r²SCAN+rVV10 run on polar Pca2₁ phase of Hf0.5Zr0.5O2 with 12.5 cat.% Y and 12.5 cat.% Nb, stress-free, one quasi-random Hf12Zr12Y4Nb4O64 cell, uniform polarization reversal with the polar and spacer layers swapping roles (remark: this method missed its lab check; another path to the same state is lower; real films switch at far lower fields) finished: E_c (intrinsic, max. path slope, forward) = 11.8 MV/cm, intrinsic coercive field for backward switching, from the steepest slope of the energy path = 12.8 MV/cm
PBEsol run on polar Pca2₁ phase of HfO2 with 6.25 cat.% Sc and 6.25 cat.% Nb, stress-free, one quasi-random Hf28Sc2Nb2O64 cell, uniform polarization reversal with the polar and spacer layers swapping roles (remark: the same calculation in r2SCAN+rVV10 missed its lab check; another path to the same state is lower; real films switch at far lower fields) finished: E_c (intrinsic, max. path slope, forward) = 15.3 MV/cm, intrinsic coercive field for backward switching, from the steepest slope of the energy path = 15.1 MV/cm
LDA run on wurtzite AlN alloyed with B at 8.33% of the cation sites, (0001) film at +3% biaxial strain, one quasi-random Al44B4N48 cell, uniform polarization reversal through the layered hexagonal structure (remark: the same calculation in r2SCAN+rVV10 missed its lab check; real films switch at far lower fields) finished: E_c (intrinsic, max. path slope, forward) = 23.4 MV/cm, intrinsic coercive field for backward switching, from the steepest slope of the energy path = 23.4 MV/cm
r2SCAN run on Si-doped polar orthorhombic Hf0.5Zr0.5O2 (Pca2₁) with Si on 6.25% of cation sites, (001) film at -3% biaxial strain, one quasi-random Hf15Zr15Si2O64 cell, uniform polarization reversal through the tetragonal structure (remark: the same calculation in r2SCAN+rVV10 missed its lab check; real films switch at far lower fields) finished: E_c (intrinsic, max. path slope, forward) = 19.8 MV/cm, intrinsic coercive field for backward switching, from the steepest slope of the energy path = 17.1 MV/cm
PBEsol run on polar orthorhombic Hf0.5Zr0.5O2 (space group 29) with cation-site Y at 6.25% and compensating O vacancies on 1.56% of the O sublattice, (111) film at +2% biaxial strain, one quasi-random Hf15Zr15Y2O63 cell, uniform polarization reversal with the polar and spacer layers swapping roles (remark: the same calculation in r2SCAN+rVV10 missed its lab check; real films switch at far lower fields) finished: E_c (intrinsic, max. path slope, forward) = 7.6 MV/cm, intrinsic coercive field for backward switching, from the steepest slope of the energy path = 5.7 MV/cm
r2SCAN run on polar orthorhombic ZrO2 (space group 29) with cation-site Y at 6.25% and compensating O vacancies on 1.56% of the O sublattice, (001) film at +2% biaxial strain, one quasi-random Zr30Y2O63 cell, uniform polarization reversal with oxygen crossing the cation planes, through Pbcm (remark: the same calculation in r2SCAN+rVV10 missed its lab check; real films switch at far lower fields) finished: E_c (intrinsic, max. path slope, forward) = 15.7 MV/cm, intrinsic coercive field for backward switching, from the steepest slope of the energy path = 15.1 MV/cm
r2SCAN run on Zn-doped wurtzite Al0.67Sc0.33N with 12.5% cation substitution and compensating N vacancies on 4.17% of N sites, stress-free, one quasi-random Al26Sc16Zn6N46 cell, uniform polarization reversal through the layered hexagonal structure (remark: the same calculation in r2SCAN+rVV10 missed its lab check; real films switch at far lower fields) finished: E_c (intrinsic, max. path slope, forward) = 14.2 MV/cm, intrinsic coercive field for backward switching, from the steepest slope of the energy path = 7.8 MV/cm
PBEsol run on wurtzite Al0.83Sc0.17N with Ga on 33.3% of the cation sites, stress-free, one quasi-random Al24Ga16Sc8N48 cell, uniform polarization reversal through the layered hexagonal structure (remark: the same calculation in r2SCAN+rVV10 missed its lab check; real films switch at far lower fields) finished: E_c (intrinsic, max. path slope, forward) = 24.6 MV/cm, intrinsic coercive field for backward switching, from the steepest slope of the energy path = 24.4 MV/cm
PBEsol run on polar orthorhombic (Pca21) HfO2 with Y on 6.25% of the cation sites and compensating vacancies on 1.56% of the O sites, stress-free, one quasi-random Hf30Y2O63 cell, uniform polarization reversal through the tetragonal structure (remark: the same calculation in r2SCAN+rVV10 missed its lab check; the tetragonal structure is distorted; real films switch at far lower fields) finished: E_c (intrinsic, max. path slope, forward) = 16.1 MV/cm, intrinsic coercive field for backward switching, from the steepest slope of the energy path = 12.3 MV/cm
PBEsol run on Ge-doped polar orthorhombic Hf0.5Zr0.5O2 (Pca2₁) with Ge on 6.25% of cation sites, (111) film at 0% biaxial strain, one quasi-random Hf15Zr15Ge2O64 cell, uniform polarization reversal through the tetragonal structure (remark: the same calculation in r2SCAN+rVV10 missed its lab check; real films switch at far lower fields) finished: E_c (intrinsic, max. path slope, forward) = 8.5 MV/cm, intrinsic coercive field for backward switching, from the steepest slope of the energy path = 9.3 MV/cm
r²SCAN+rVV10 run on Si-doped polar orthorhombic ZrO2 (Pca2₁) with Si on 6.25% of cation sites, (001) film at -1% biaxial strain, one quasi-random Zr30Si2O64 cell, uniform polarization reversal with oxygen crossing the cation planes, through Pbcm (remark: this method missed its lab check; real films switch at far lower fields) finished: E_c (intrinsic, max. path slope, forward) = 18.5 MV/cm, intrinsic coercive field for backward switching, from the steepest slope of the energy path = 16.1 MV/cm
PBEsol run on polar orthorhombic HfO2 whose cation sites are 6.25% La and 6.25% Sc, with 3.12% of the O sites vacant to compensate, stress-free, one quasi-random Hf28La2Sc2O62 cell, uniform polarization reversal with oxygen crossing the cation planes, through Pbcm (remark: the same calculation in r2SCAN+rVV10 missed its lab check; real films switch at far lower fields) finished: E_c (intrinsic, max. path slope, forward) = 17.9 MV/cm, intrinsic coercive field for backward switching, from the steepest slope of the energy path = 17.7 MV/cm
r²SCAN+rVV10 run on polar orthorhombic ZrO2 (space group 29) with cation-site Ca at 3.12% and compensating O vacancies on 1.56% of the O sublattice, (111) film at +1% biaxial strain, one quasi-random Zr31CaO63 cell, uniform polarization reversal with the polar and spacer layers swapping roles (remark: this method missed its lab check; real films switch at far lower fields) finished: E_c (intrinsic, max. path slope, forward) = 7.3 MV/cm, intrinsic coercive field for backward switching, from the steepest slope of the energy path = 7.0 MV/cm
PBEsol run on wurtzite ZnO alloyed with Mg at 66.7% of the cation sites, (0001) film at -1% biaxial strain, one quasi-random Mg32Zn16O48 cell, uniform polarization reversal through the layered hexagonal structure (remark: the same calculation in r2SCAN+rVV10 missed its lab check; real films switch at far lower fields) finished: E_c (intrinsic, max. path slope, forward) = 24.8 MV/cm, intrinsic coercive field for backward switching, from the steepest slope of the energy path = 24.9 MV/cm
LDA run on polar orthorhombic (Pca21) ZrO2 with Y on 12.5% of the cation sites and compensating vacancies on 3.12% of the O sites, with the dopants filling adjacent cation planes in turn, normal to the polar phase's b axis, stress-free, Zr28Y4O62 cell, uniform polarization reversal through the tetragonal structure (remark: the same calculation in r2SCAN+rVV10 missed its lab check; the polar phase is strongly distorted; includes an atom's hop to another site; real films switch at far lower fields) finished: E_c (intrinsic, max. path slope, forward) = 5.8 MV/cm, intrinsic coercive field for backward switching, from the steepest slope of the energy path = 7.5 MV/cm
PBEsol run on polar orthorhombic (Pca21) ZrO2, (001) film at -2% biaxial strain, uniform polarization reversal with oxygen crossing the cation planes, through Pbcm (remark: the same calculation in r2SCAN+rVV10 missed its lab check; real films switch at far lower fields) finished: E_c (intrinsic, max. path slope, forward) = 14.6 MV/cm, intrinsic coercive field for backward switching, from the steepest slope of the energy path = 14.5 MV/cm
PBEsol run on Sn-doped polar orthorhombic ZrO2 (Pca2₁) with Sn on 6.25% of cation sites, stress-free, one quasi-random Zr30Sn2O64 cell, uniform polarization reversal with the polar and spacer layers swapping roles (remark: the same calculation in r2SCAN+rVV10 missed its lab check; another path to the same state is lower; real films switch at far lower fields) finished: E_c (intrinsic, max. path slope, forward) = 13.2 MV/cm, intrinsic coercive field for backward switching, from the steepest slope of the energy path = 13.3 MV/cm
PBEsol run on polar orthorhombic ZrO2 (space group 29) with cation-site Cr at 12.5% and compensating O vacancies on 3.12% of the O sublattice, stress-free, one quasi-random Zr28Cr4O62 cell, uniform polarization reversal with oxygen crossing the cation planes, through Pbcm (remark: the same calculation in r2SCAN+rVV10 missed its lab check; includes an atom's hop to another site; real films switch at far lower fields) finished: E_c (intrinsic, max. path slope, forward) = 19.6 MV/cm, intrinsic coercive field for backward switching, from the steepest slope of the energy path = 17.9 MV/cm
PBEsol run on polar orthorhombic (Pca21) HfO2 with Mg on 3.12% of the cation sites and compensating vacancies on 1.56% of the O sites, (001) film at -2% biaxial strain, one quasi-random Hf31MgO63 cell, uniform polarization reversal with the polar and spacer layers swapping roles (remark: the same calculation in r2SCAN+rVV10 missed its lab check; real films switch at far lower fields) finished: E_c (intrinsic, max. path slope, forward) = 16.1 MV/cm, intrinsic coercive field for backward switching, from the steepest slope of the energy path = 14.0 MV/cm
LDA run on wurtzite AlN with Si on 6.25% of the cation sites and compensating vacancies on 2.08% of the cation sites, stress-free, one quasi-random Al44Si3N48 cell, uniform polarization reversal through the layered hexagonal structure (remark: the same calculation in r2SCAN+rVV10 missed its lab check; real films switch at far lower fields) finished: E_c (intrinsic, max. path slope, forward) = 27.4 MV/cm, intrinsic coercive field for backward switching, from the steepest slope of the energy path = 27.5 MV/cm
r2SCAN run on polar orthorhombic (Pca21) HfO2 with Al on 6.25% of the cation sites and compensating vacancies on 1.56% of the O sites, with the dopants filling adjacent cation planes in turn, normal to the polar phase's b axis, stress-free, Hf30Al2O63 cell, uniform polarization reversal through the tetragonal structure (remark: the same calculation in r2SCAN+rVV10 missed its lab check; real films switch at far lower fields) finished: E_c (intrinsic, max. path slope, forward) = 11.3 MV/cm, intrinsic coercive field for backward switching, from the steepest slope of the energy path = 5.9 MV/cm
r2SCAN run on wurtzite GaN co-doped with Mg (12.5% of cation sites) and Hf (12.5% of cation sites), stress-free, one quasi-random Ga36Mg6Hf6N48 cell, uniform polarization reversal through the layered hexagonal structure (remark: the same calculation in r2SCAN+rVV10 missed its lab check; real films switch at far lower fields) finished: E_c (intrinsic, max. path slope, forward) = 25.1 MV/cm, intrinsic coercive field for backward switching, from the steepest slope of the energy path = 26.2 MV/cm
r2SCAN run on Y- and F-doped o-Hf0.5Zr0.5O2 (Pca2₁), Y on 6.25% of cation sites and F on 3.12% of anion sites, stress-free, one quasi-random Hf15Zr15Y2O62F2 cell, uniform polarization reversal with oxygen crossing the cation planes, through Pbcm (remark: the same calculation in r2SCAN+rVV10 missed its lab check; real films switch at far lower fields) finished: E_c (intrinsic, max. path slope, forward) = 15.9 MV/cm, intrinsic coercive field for backward switching, from the steepest slope of the energy path = 15.9 MV/cm
r2SCAN run on Nb- and N-doped o-HfO2 (Pca2₁), Nb on 3.12% of cation sites and N on 1.56% of anion sites, stress-free, one quasi-random Hf31NbO63N cell, uniform polarization reversal through the tetragonal structure (remark: the same calculation in r2SCAN+rVV10 missed its lab check; real films switch at far lower fields) finished: E_c (intrinsic, max. path slope, forward) = 19.1 MV/cm, intrinsic coercive field for backward switching, from the steepest slope of the energy path = 20.0 MV/cm